First-principles data

Within r2SCAN+D4, CdZn4SeTe4 (R3m) (-1.2% biaxial strain in the (10-10) plane) is found to have an energy relative to the unstrained cell of 2.378 meV/atom and a mean in-plane stress, positive in tension of -1.128 GPa. Ca2In2S5 (P-3m1) (+0.8% (0001) biaxial strain) was studied in DFT (LDA), where its energy relative to the unstrained cell equals 0.895 meV/atom and its mean in-plane stress, positive in tension equals 0.735 GPa.